We ran HISS on a Si dangling bond (backed by three Si, a centre of the Pb family) near the interface of SiO2/Si(111) (depth 0.8 Å in Si at interface 2, EF at the Si valence-band maximum, relative to isolated H2 molecules) (remark: one site in one model; not checked against measurements) and found that its formation energy from the H-passivated site (charge +1) is 1.07 eV, its formation energy from the H-passivated site (charge 0) is 1.26 eV and its formation energy from the H-passivated site (charge -1) is 2.56 eV.
When a Ga dangling bond back-bonded to three N atoms near the interface of SiO2 on the polar faces of GaN (SiO2/Ga-polar GaN(0001) interface 1, 0.7 Å away on the GaN side, EF = EV(GaN), relative to H2 molecules) is calculated with hybrid DFT (HSE06) (remark: one site in one model; not checked against measurements), the formation energy from the H-passivated site (charge +1) is -1.93 eV, the formation energy from the H-passivated site (charge 0) is 1.07 eV and the formation energy from the H-passivated site (charge -1) is 4.83 eV.
When a silicon dangling bond with back bonds to two silicon atoms and one oxygen atom near the interface of HfO2/nitrided SiO2 on (001) silicon (0.4 Å into the Si from interface 1, the upper (001) face of Si against SiO2, Fermi level at the VBM of Si, against H2 molecules) is calculated with HISS (remark: one site in one model; not checked against measurements), the formation energy from the H-passivated site (charge +1) is 1.04 eV, the formation energy from the H-passivated site (charge 0) is 1.44 eV and the formation energy from the H-passivated site (charge -1) is 2.92 eV.
When a near-interface N dangling bond back-bonded to two Si for Si3N4 on polar GaN faces (3.3 Å into the amorphous Si3N4 from interface 1, the Ga face, (0001), of GaN against Si3N4, Fermi level at the VBM of GaN, against H2 molecules) is calculated with hybrid DFT (HSE06) (remark: one site in one model; the defect moves or rebonds away from this site; not checked against measurements), the formation energy from the H-passivated site (charge -1) is 3.22 eV.
We ran HISS on a Si dangling bond (backed by three N) near the interface of SiO2 on Si3N4 (2.0 Å into the amorphous Si3N4 from interface 1, Fermi level at the VBM of amorphous Si3N4, against H2 molecules) (remark: one site in one model; not checked against measurements) and found that its formation energy from the H-passivated site (charge +1) is 0.40 eV, its formation energy from the H-passivated site (charge 0) is 1.91 eV and its formation energy from the H-passivated site (charge -1) is 5.33 eV.
We ran HISS on an As dangling bond, one As, one Ga and one In backbond, near the Al2O3/In0.5Ga0.5As(001) interface with As-terminated In0.5Ga0.5As (1.3 Å into the In0.5Ga0.5As from interface 2, the lower As-terminated (001) face of In0.5Ga0.5As against Al2O3, Fermi level at the VBM of In0.5Ga0.5As, against H2 molecules) (remark: one site in one model; not checked against measurements) and found that its formation energy from the H-passivated site (charge 0) is 0.78 eV and its formation energy from the H-passivated site (charge -1) is 0.74 eV.
We ran DFT (r2SCAN) on a C dangling bond (backed by three Si) near the interface of SiO2 on the polar faces of 4H-SiC (model 4) (1.0 Å into the 4H-SiC from interface 2, the C face, (000-1), of 4H-SiC against SiO2, Fermi level at the VBM of 4H-SiC, against H2 molecules) (remark: one site in one model; not checked against measurements) and found that its formation energy from the H-passivated site (charge 0) is 2.04 eV and its formation energy from the H-passivated site (charge -1) is 3.34 eV.
When an Al2=O• dangling bond near the a-Al2O3/1L WSe2 interface (1.3 Å into the amorphous Al2O3 from interface 1, Fermi level at the VBM of monolayer WSe2, against H2 molecules) is calculated with HISS (remark: one site in one model; not checked against measurements), the formation energy from the H-passivated site (charge -1) is 1.95 eV.
When an N DB with three Ga back bonds near the Si3N4/Al0.25Ga0.75N interfaces on the polar faces (1.0 Å into the Al0.25Ga0.75N from interface 2, the N face, (000-1), of Al0.25Ga0.75N against Si3N4, Fermi level at the VBM of Al0.25Ga0.75N, against H2 molecules) is calculated with hybrid DFT (HSE06) (remark: one site in one model; not checked against measurements), the formation energy from the H-passivated site (charge 0) is 2.47 eV and the formation energy from the H-passivated site (charge -1) is 4.05 eV.
When an O₂Ge≡Ge• centre near the GeO2/Ge(001) interface, model 2 (1.2 Å deep in amorphous GeO2 measured from interface 1, Fermi level at the VBM of Ge, H2 molecules as reservoir) is calculated with HISS (remark: one site in one model; not checked against measurements), the formation energy from the H-passivated site (charge +1) is 0.35 eV, the formation energy from the H-passivated site (charge 0) is 1.10 eV and the formation energy from the H-passivated site (charge -1) is 1.76 eV.
When a threefold-coordinated Ge atom with one dangling bond and three Ge neighbours, near the interface between Al2O3 and Ge(001) (0.5 Å into the Ge from interface 2, the lower (001) face of Ge against Al2O3, Fermi level at the VBM of Ge, against H2 molecules) is calculated with hybrid DFT (HSE06) (remark: one site in one model; not checked against measurements), the formation energy from the H-passivated site (charge +1) is 1.04 eV, the formation energy from the H-passivated site (charge 0) is 0.71 eV and the formation energy from the H-passivated site (charge -1) is 0.79 eV.